When B20 AlPd is calculated with PBEsol, the DOS near E_F (about ±0.2 eV) is 0.266 states/eV per atom, the arithmetic mean of the Voigt and Reuss shear moduli is 71.64 GPa, the E_Hill is 187.9 GPa, the C11 is 269.5 GPa, the C12 is 115.0 GPa and the C44 is 68.13 GPa.

When FeIr4In3 (space group P4/mmm) (on the lattice of FeIr4Al3) is calculated with LDA, the DOS near E_F (about ±0.2 eV) is 0.843 states/eV per atom, the spin polarisation in the vicinity of the Fermi level is -74.58 % and the largest local magnetic moment (spin contribution) is 2.712 Bohr magnetons.

When HfRbBr₃ (space group P6₃/mmc) is calculated with rev-vdW-DF2, the DOS near E_F (about ±0.2 eV) is 0.508 states/eV per atom.

When Al₂Mo₅C₂N (space group R3̄m) (under 5 GPa) is calculated with PBEsol, the DOS near E_F (about ±0.2 eV) is 0.748 states/eV per atom.

We ran r²SCAN+rVV10 on ZrSnSe₄ (space group C2/m) and found that its DOS near E_F (about ±0.2 eV) is 0.189 states/eV per atom.

When Ag₃Cu₃Ti₂ (space group Pmm2) (biaxially strained by +1.2% in the (001) plane) is calculated with PBEsol, the DOS near E_F (about ±0.2 eV) is 0.700 states/eV per atom, the total energy per atom referenced to zero strain is 2.416 meV atom⁻¹ and the average in-plane normal stress (+ tensile, − compressive) is 2.656 GPa.

When In₃Co₃Ni₂ (space group P6̄2m) is calculated with r2SCAN, the DOS near E_F (about ±0.2 eV) is 0.513 states/eV per atom, the spin polarisation in the vicinity of the Fermi level is -29.08 % and the largest local magnetic moment (spin contribution) is 1.695 Bohr magnetons.

We ran HSE06 on Pb5Si4C (space group Imm2) (on the lattice of Sn5Si4C) and found that its DOS near E_F (about ±0.2 eV) is 0.241 states/eV per atom.

We ran HSE06 on L12 titanium trialuminide (uniaxial strain ε = -2% along [110]) and found that its DOS near E_F (about ±0.2 eV) is 0.443 states/eV per atom, its mean Fermi velocity ⟨v_F⟩ is 6.461 10⁵ m/s, its total energy per atom referenced to zero strain is 3.370 meV atom⁻¹ and its uniaxial stress (+ tensile, − compressive) is -3.894 GPa.

When europium oxyfluoride (space group R3̄m) is calculated with PBEsol, the DOS near E_F (about ±0.2 eV) is 1.571 states/eV per atom, the spin polarisation in the vicinity of the Fermi level is 100 % and the largest local magnetic moment (spin contribution) is 6.021 Bohr magnetons.

We ran optPBE-vdW on MoZn (space group I4/mmm) (-2% biaxial strain in the (100) plane) and found that its DOS near E_F (about ±0.2 eV) is 0.399 states/eV per atom.

We ran SCAN on ordered SrIn₀.₇₅Al₀.₂₅ (space group Pmm2) (strained +2.4% in shear between [100] and [001]) and found that its DOS near E_F (about ±0.2 eV) is 0.548 states/eV per atom.